Simulation summary

1. Mg2In2Ga15 in R-3m: r2SCAN meta-GGA PDOS(EF) of indium 5s orbitals per eV per atom of In 0.14, PDOS(EF) of indium 5p orbitals per eV per atom of In 0.31, PDOS(EF) of gallium 4s orbitals per eV per atom of Ga 0.086, PDOS(EF) of gallium 4p orbitals per eV per atom of Ga 0.33